First-principles data

We ran r²SCAN shifted to the HSE06 gap on rhombohedral O8Ra3Ta2 (R-3m) and found that its static index of refraction (electronic only) is 1.88, its ε_∞ is 3.53, its 589 nm refractive index is 1.91, its long-wavelength refractive-index anisotropy is 0.009, its birefringence Δn at 589 nm is 0.009 and its Abbe no. is 46.